Simulation summary

crystal	case	method	remark	E$_B$(Rh 3d5/2) (E$_F$ = 0, calibrated to one experimental line) [eV]	ΔE$_B$(Rh 3d5/2) relative to the substrate line [eV]	Rh 3d5/2 core-level shift excluding final-state screening, relative to the same line of the substrate [eV]	Rh 3d5/2 core-level shift from the substrate line (final-state part only) [eV]
bare Rh(111) slab	surface Rh atom (bonded to 9 Rh, and to Cl of the adsorbate; level with the adsorbate-free surface's top heavy atom; one of 4 alike) beside the adsorbed product of the step WCl5 → WCl4* + Cl*, areal coverage of 1.01 per square nanometer	r2SCAN ΔSCF on r2SCAN+rVV10 geometries	its lab check passed, but had no case like this; the product may have lower forms	306.89	-0.33	-0.40	0.07